crystal & space group & functional & average DOS within approximately ±0.4 eV of the Fermi level [states/eV per atom] & spin polarisation near the Fermi level [%] & maximum atom-resolved spin moment [Bohr magnetons] & energy of mixing ΔE$_{mix}$ (reference states: CoNi$_2$B$_3$ and FeNi$_2$B$_3$, both in space group C2/m) [meV per atom] \\
\hline
Ni$_4$CoFeB$_6$ & Cm & PBE & 0.401 & -4.63 & 0.698 & -2.208 \\